Calculated properties

| Crystal | Space group | System | Method | Average DOS within approximately ±0.4 eV of the Fermi level [states/eV per atom] |
|---|---|---|---|---|
| cubic Zn<sub>7</sub>Pt | Fm-3m, cubic | Ga incorporated on the Pt sublattice, 1 in 4 | PBEsol | 0.297 |